DFT results

[DFT (r2SCAN)] NaLiSiAs₂ (#12): nearest-neighbour bond length d(Si–As) = 2.35 Å, nearest-neighbour bond length d(Li–As) = 2.49 Å, nearest-neighbour bond length d(Na–As) = 3.03 Å